gaseous Ga(CH2tBu)Cl2⁻, doublet, anion of: dichloro(neopentyl)gallium / ωB97X-D3(BJ) / ZPE correction: 4.118 eV
amorphous Al<sub>2</sub>O<sub>3</sub> with 7.2×10¹⁴ OH/cm², PH3 adsorbed, 1.11 nm² cell / transition-state theory on rev-vdW-DF2//r²SCAN+rVV10 (remark: not checked against measurements; includes a surface proton's move; one patch of a glass that a learned potential made; the slab has a lower form) / Arrhenius desorption activation energy of the intact molecule at 250 °C: 0.31 eV / log10 of the rate constant for non-dissociative desorption in s⁻¹ at 150 °C: 11.0 / log10 of the rate constant for non-dissociative desorption in s⁻¹ at 250 °C: 11.8 / log10 of the rate constant for non-dissociative desorption in s⁻¹ at 350 °C: 12.2 / log10 of the rate constant for non-dissociative desorption in s⁻¹ at 450 °C: 12.5
B substituting for Si at the Σ5 (210)[001] symmetric tilt grain boundary in fluorite NiSi2, one solute atom per 1.30 nm² / DFT (r2SCAN) (remark: not checked against measurements; the solute relaxes over 1 Å off that site) / segregation energy at the most stable site, relative to a substitutional site in bulk NiSi<sub>2</sub> (negative = favorable segregation): -1.16 eV
a-InGaO (In:Ga = 3:1), In atom (neighbours O at 2.10, 2.11, 2.12, 2.15 and 2.22 Å; nearest metal In at 3.16 Å; 2.55 Å from the defect) at an O vacancy (charge +1; the missing O was bonded to 4 In; nearest metals In at 2.0 Å, In at 2.3 Å, In at 2.6 Å, In at 3.4 Å and In at 3.9 Å) / HSE06 on r²SCAN geometries (remark: a learned potential made the glass; it may ionize in a larger cell; this form is never the stable one in HSE06) / s contribution to the local spin moment in the PAW sphere: 0.009 electrons / p-electron spin moment of the atom within its PAW sphere: 0.007 electrons / n<sub>d</sub>↑ − n<sub>d</sub>↓ in the atom's PAW sphere: 0.004 electrons